Computed values

## MoW [Cmme], under biaxial strain of +3% in the (100) plane, other dimensions fixed
r²SCAN results
mean distance to the nearest neighbour: 2.793 Å
shortest distance from Mo to its first shell of neighbours: 2.793 Å
longest distance from Mo to its first shell of neighbours: 2.796 Å